compound & space group & system & theory & electron work function [eV] & lab value \\
\hline
(10-12) hexagonal HgZr$_4$N$_3$ surface & P6$_3$/mmc & - & GGA-PBEsol & 3.12 & - \\
(112) tetragonal AcSi$_2$ surface & I4$_1$/amd & - & r2SCAN+rVV10 & 3.50 & - \\
(201) orthorhombic Ni$_3$B surface & Pnma & spin-paired calculation & r2SCAN+rVV10 & 5.12 & - \\
V6TcRh & I4/mmm & (104) surface & r²SCAN & 3.97 & - \\
(10-14) trigonal Sc$_2$TaC$_2$ surface & P-3m1 & - & r²SCAN & 3.57 & - \\
(111) orthorhombic Sc$_5$Pt$_2$In$_4$ surface & Pbam & - & r²SCAN & 3.59 & - \\
Sc2Mg3Pb3 & P63/mcm & (10-10) surface & r²SCAN & 3.53 & - \\
(100) orthorhombic YNiSn$_3$ surface & Cmmm & spin-paired calculation & r²SCAN & 4.26 & - \\
(0001) trigonal Ta$_6$CN$_2$ surface & P-31m & - & GGA-PBEsol & 4.81 & - \\
(011) orthorhombic Ti$_6$Ge$_5$ surface & Ibam & - & r²SCAN & 4.09 & - \\
(0001) hexagonal WN surface & P-6m2 & - & r²SCAN & 5.97 & WN (phase not stated): work function 5 eV (capacitor top electrode material) \\
Ba3NiZn2 & Cmcm & (021) surface, no spin & r²SCAN & 2.60 & - \\
(10-12) hexagonal Ta$_3$VP$_4$ surface & P6$_3$/mmc & - & r²SCAN & 4.33 & - \\
HoPd2Ge & Pnma & (100) surface plane & r²SCAN & 3.02 & - \\
(0001) rhombohedral Hf$_2$Bi$_2$N surface & R-3m & - & vdW-DF-cx & 3.97 & - \\
(10-10) trigonal NiCu$_2$Al$_3$ surface & P-3m1 & spin-paired calculation & r²SCAN & 4.64 & - \\
NbW2B & Cmcm & (151) surface & GGA-PBEsol & 4.07 & - \\
(103) orthorhombic WNiBe surface & Imma & spin-paired calculation & r²SCAN & 4.59 & - \\
(100) monoclinic ordered Zr$_{0.5}$Ti$_{0.5}$Te$_2$ surface & P2/m & - & r2SCAN+rVV10 & 5.05 & - \\
(0001) hexagonal Hg surface & P6/mmm & - & r²SCAN & 4.19 & Hg (solid, R-3m): work function 4.43 eV (polycrystal, 173 K) \\
(10-10) hexagonal SrAl$_3$ surface & P6$_3$/mmc & - & r²SCAN & 3.03 & - \\
NiTh2N3 & Immm & (015) surface & r2SCAN+rVV10 & 2.64 & - \\
YB6 & Pm-3m & (110) surface & r²SCAN & 3.83 & YB6 (Pm-3m): work function 2.22 eV (extrapolated to 0 K; increases linearly with temperature, thermionic emission) \\
(110) tetragonal ordered W$_{0.8}$Mo$_{0.2}$ surface & I4/mmm & - & r²SCAN & 4.81 & - \\
Pt8Sn & P-31m & (2-1-12) surface & r²SCAN & 5.29 & - \\
Y2Si3 & Cmcm & (001) surface & r²SCAN & 3.50 & - \\
(0001) rhombohedral Cs$_2$La$_2$S$_3$ surface & R-3m & - & r2SCAN+rVV10 & 2.61 & - \\
(10-1) monoclinic ScTiNiSi$_2$ surface & C2/m & spin-paired calculation & r²SCAN & 3.72 & - \\
(001) monoclinic Cr$_3$Nb$_9$S$_{16}$ surface & P2$_1$ & - & r²SCAN & 4.67 & - \\
(001) tetragonal HfNTe surface & P4/nmm & - & r²SCAN & 5.71 & - \\
(001) tetragonal V$_2$Re surface & I4/mmm & - & DFT-LDA & 4.19 & - \\
(110) cubic WMnFeAl surface & F-43m & spin-paired calculation & r²SCAN & 4.84 & - \\